Simulation summary

compound, space group, case, theory, remark, result
transition state of the gas-phase protolysis B(CH3)3 + CH3C(O)OH → B(CH3)2(OC(CH3)(O)) + CH4, -, S = 0 pathway, ωB97X-D3(BJ), -, breaking B–C bond length 1.84 Å; Mayer bond order (MBO) of the B–C bond being broken 0.71; breaking H–O bond length 1.28 Å; Mayer bond order (MBO) of the H–O bond being broken 0.41; r_B–O (forming bond) 1.56 Å; Mayer bond order of the forming B-O bond 0.84
NH3-assisted hydrolysis of the Si–O bond in the silicon oxynitride cluster model Si(NH2)(OH)2-OSiH3 in aqueous solution, -, "extra explicit waters: 3, etchant: 1 M, mechanism: associative, path: alternative to the lowest found", r2SCAN-D4/SMD//B3LYP-D4, this method missed its lab check, Gibbs free energy barrier at 25 °C (largest rise from the reactants or any preceding minimum) 54.6 kJ mol⁻¹
amorphous Ga2O3, -, "O atom (bonded to 3 Ga; 3.10 Å from the defect) at an O vacancy with one H 3.0 Å away (charge -1; as H on metal; the missing O was bonded to 3 Ga; the metals nearest to the vacant site are Ga at 1.0 Å, Ga at 1.8 Å, Ga at 2.5 Å, Ga at 3.0 Å and Ga at 3.2 Å)", HSE06 on r2SCAN geometries, such values missed their lab check; a learned potential made the glass; metals trap two of the electrons; includes a lasting rearrangement of the glass, ¹⁷O quadrupole coupling constant (C_Q) 3.57 MHz
bare Mo(110), -, "band of the antisymmetric deformation of CH3 bonded to C (one mode per cell) at the reacting site before the step Et* → CH2=CH2* + H* (earlier: Et is adsorbed alone), 1.1 nm² cell", rev-vdW-DF2, not checked against measurements, infrared intensity per cell for polarization perpendicular to the surface 0.0 km/mol
α-quartz silicon dioxide, -, "C(O)-S(O) complex, minimum-energy configuration at every charge state", r2SCAN, the supercell may bias an open shell's anisotropy; not checked against measurements, "sensitivity of the defect formation energy to biaxial tensile strain in the (001) plane, charge state +1, electron chemical potential at the VBM 11 meV/%; dE_f/dε for uniaxial stress ∥ [100] (ε > 0 in tension, q = +1, EF = E_VBM, min. over orientations) -42 meV/%; formation energy change per unit tensile strain under [100] uniaxial stress, highest value over orientations, q = +1, EF at the valence band maximum 33 meV/%"
"MFM capacitor at V = 0 (film: Pca21 HfO2 (001), both electrodes: TiN (111) with Ti termination)", -, "8 cation planes thick, rock-salt TiN strained to fit the film, abrupt single-domain model, polarization counted from cubic fluorite, with 1/2 F added for each outermost cation at its top interface", LDA on r2SCAN+rVV10 geometries, "not checked against measurements; such voltages were far off in lab checks, mostly with the wrong sign", "built-in voltage Vbi (top minus bottom electron barrier, D = 0) -0.09 V"
reaction Rh(acac)(cod)* → Rh(acac)* + cod* on Rh(111) precovered with 5.1 O per nm², -, "1.57 nm² cell, acac: acetylacetonate, cod: 1,5-cyclooctadiene", r2SCAN+rVV10//rev-vdW-DF2, "the same calculation in rev-vdW-DF2 missed its lab check on clean surfaces' barriers; the barrier may be far too high, as the path may not begin at the reactant's lowest pose; any barrier to entering the layer is left out; only an estimate, as no saddle converged; the slab's lower magnetic state isn't used", TS energy vs. gas-phase reactant -0.57 eV
a Si vacancy with added 4 H near the interface of SiO2 on the polar faces of 4H-SiC, -, "0.7 Å into the 4H-SiC from interface 1, the Si face, (0001), of 4H-SiC against SiO2", HSE06, one site in one model; its depth differs with its charge, "net magnetic moment (spin only) in charge state +1 1 μB; largest local magnetic moment by Hirshfeld analysis, on C, charge state +1 0.54 μB"
β-Si3N4(0001) terminated with 6.0 NH2 and 6.0 NH groups per nm², -, "reaction N-H* + GeMe4 → N-GeMe3* + CH4 (first ligand exchange), 1.50 nm² supercell", r2SCAN+rVV10, charges from the smooth valence density, transition-state Bader charge of the reacting nitrogen atom -1.70 e; transition-state Bader charge of the reacting hydrogen atom 0.48 e; transition-state Bader charge of the reacting germanium atom 1.67 e; transition-state Bader charge of the reacting carbon atom -0.36 e
short-circuited Ru(0001)/wurtzite AlN(0001)/Ru(0001) capacitor, -, "8 cation planes thick, hcp Ru strained to fit the film, abrupt single-domain model, with 1/3 H added for each outermost cation at its top interface, at the top electrode", RPBE on r2SCAN+rVV10 geometries, the same calculation in r2SCAN+rVV10 missed its lab check; sensitive to the k-mesh; includes any change in the interface's bonding, Φn(P away from electrode) − Φn(P toward electrode) -0.04 eV
a Ge vacancy near the interface of SiO2 on Si0.5Ge0.5(001) strained to Si, -, "4.9 Å into the Si0.5Ge0.5 from interface 1, at a site bonded to 2 Ge + 2 Si", TASK, one site in one model; shallow levels aren't counted; the defect moves or rebonds away from this site; its rebonding leaves an atom further out short of a bond, preferred charge state in the p-type limit (Fermi level at the Si0.5Ge0.5 VBM) -1 e; most stable defect charge when the Fermi energy is at the bottom of the Si0.5Ge0.5 conduction band -2 e
"wz-AlN:Ca,Hf with 16.7% Ca and 16.7% Hf as percentages of all cation sites", -, "0% biaxially strained (0001) film, disorder represented by a single Al32Ca8Hf8N48 SQS, concerted polarization flip through the flat-layered hexagonal structure", r2SCAN+rVV10, -, transition-state cell volume normalized per cation site 21.92 Å^3; transition-state c/a ratio 1.411; calculated band-gap energy (at the transition state) 1.2 eV
zinc(II) sulfide, "F-43m, #216", "S-site N in the core of the 30° S-core Shockley partial, Burgers vector 1/6⟨112⟩, line along ⟨110⟩, glide plane (111), core structure: glide set, unreconstructed, one defect per 15.2 Å of line", HSE06 on r2SCAN geometries, "the same calculation in r2SCAN missed its lab check in Si; only the best place tried, as it's hardly bound or is repelled; includes the potential of a charged line, which depends on the cell", "binding energy to the dislocation (positive = attractive) for a mid-gap Fermi level, charge state +1 at the core and -1 in the bulk 0.13 eV"
fragmentation of adsorbed CHCHCCH into C2H2 and CHC adspecies on Al-terminated NiAl(100), -, -, optB88-vdW//rev-vdW-DF2, not checked against measurements, ΔEr (each adsorbed species calculated separately) 0.12 eV
amorphous In-Ga-Zn oxide (In:Ga:Zn = 2:1:3), -, "O atom (bonded to 1 In, 1 Ga and 1 Zn; 2.69 Å from the defect) at interstitial H (charge +1; as a hydroxyl; nearest metals Zn at 2.3 Å, Zn at 2.5 Å, Zn at 2.5 Å, Zn at 2.6 Å and Ga at 2.8 Å)", HSE06 on r2SCAN geometries, such values missed their lab check; a learned potential made the glass, ¹⁷O quadrupole coupling constant (C_Q) 4.13 MHz
"Si(100)-(2×1), with one H on each dimer atom", -, "band of the antisymmetric C-H stretch of CH3 bonded to N (the lower in wavenumber of 2 such; 2 modes per cell) at the reacting site after the step Si-H* + Mo(NtBu)2(NMe2)2 → Si-Mo(NtBu)2(NMe2)* + HNMe2, 1.2 nm² cell", rev-vdW-DF2, the product may have lower forms, intensity-weighted band centre (harmonic) 2929 cm⁻¹